Simulation summary

Compound  Theory  Remark  Migration barrier of the interstitial N (along [1-100]) [eV]  Migration barrier of the interstitial N (along [22-4-3]) [eV]
grain-boundary diffusion of N along the (11-24)[1-100] symmetric tilt boundary of hcp Ru  RPBE  the same calculation in r2SCAN missed its lab check  1.49  1.18